First-principles data

formula & symmetry & case & theory & formation energy [eV] \\
\hline
orthorhombic calcium metaborate (CaB$_2$O$_4$) & Pbcn & neutral Va$_{\mathrm{O}}$, in the oxygen-rich limit & r2SCAN meta-GGA & 5.75 \\
NaCuHfSe3 & Pnma & neutral Cu vacancy, Cu-rich & r2SCAN meta-GGA & 0.52 \\
orthorhombic CuCdAlTe$_3$ & C222$_1$ & neutral Va$_{\mathrm{Te}}$, in the tellurium-rich limit & r2SCAN+rVV10 & 2.73 \\
orthorhombic AgLa$_3$N & Cmcm & neutral vacancy on the N sublattice, N-rich limit & r2SCAN meta-GGA & 2.89 \\
hexagonal BaMg$_2$Au$_3$ & P6/mmm & neutral Va$_{\mathrm{Mg}}$, in the magnesium-rich limit & r2SCAN meta-GGA & 1.15 \\
triclinic Gd$_3$Y$_{13}$O$_{24}$ & P1 & neutral Va$_{\mathrm{Gd}}$, in the gadolinium-rich limit & r2SCAN meta-GGA & 13.41 \\
monoclinic VSbO$_5$ & C2/c & neutral Va$_{\mathrm{V}}$, in the vanadium-rich limit & r2SCAN+U & 11.70 \\
cubic NiGaSn & F$\bar{4}$3m & neutral Va$_{\mathrm{Ni}}$, in the nickel-rich limit & r2SCAN meta-GGA & 0.91 \\
AgIn2AsS2 & I-4m2 & neutral S vacancy, S-rich & r2SCAN meta-GGA & 2.24 \\
hexagonal Hf$_2$ZnN & P6$_3$/mmc & neutral Va$_{\mathrm{N}}$, in the nitrogen-rich limit & r2SCAN meta-GGA & 4.66 \\
trigonal HfTi$_2$C$_3$ & P$\bar{3}$m1 & neutral Va$_{\mathrm{C}}$, in the carbon-rich limit & r2SCAN meta-GGA & 0.70 \\
monoclinic SnNbO$_4$ & C2/c & neutral Va$_{\mathrm{O}}$, in the oxygen-rich limit & r2SCAN meta-GGA & 3.98 \\
tetragonal Ag$_3$Hg$_2$In$_3$Te$_8$ & P$\bar{4}$ & neutral Va$_{\mathrm{Hg}}$, in the mercury-rich limit & r2SCAN+rVV10 & 0.96 \\
orthorhombic La$_3$Rh$_4$Si$_4$ & Immm & neutral Va$_{\mathrm{La}}$, in the lanthanum-rich limit & r2SCAN meta-GGA & 4.22 \\
PbCuAsO4 & P-1 & neutral O vacancy, O-rich & r2SCAN meta-GGA & 2.42 \\
rhombohedral Ca$_2$ThHf$_6$O$_{16}$ & R$\bar{3}$ & neutral Va$_{\mathrm{O}}$, in the oxygen-rich limit & r2SCAN meta-GGA & 6.07 \\